Calculated properties

At the PET-OMAD-S (machine-learned potential) level, SnGeSi14 (space group P-42m) (+1.5% uniaxial strain along [001]) shows an E_strain of 1.433 meV/atom and a uniaxial stress (tension positive) of 1.428 GPa.